Simulation summary

Calculations on BCaNPd [P4/nmm] with PBEsol yield a C44 of 62.30 GPa, a ν (Hill average) of 0.271, a speed of sound (longitudinal, polycrystalline) of 6.516 km/s, a shear sound speed (polycrystalline) of 3.652 km/s and a θD^el of 512.2 K.
With r2SCAN+rVV10, we obtain for the (100) surface of SrCuCo2F8 [Cmmm] (10.2 Å film) a magnetic moment per atom of 0.58 μB/atom.